Computed values

| formula | space group | functional | unit cell dimension a [Å] | c-axis lattice parameter [Å] |
|---|---|---|---|---|
| YSc2Al2N5 | R3m | r²SCAN | 3.132 | 38.08 |
| Ta₃WC₂ | P3m1, No. 156 | PBEsol | 3.086 | 9.667 |